DFT results

compound; space group; functional; net spin moment [μB/atom]
monoclinic Ag1 Au2 Bi1 O1; No. 14; r2SCAN+rVV10; 0.00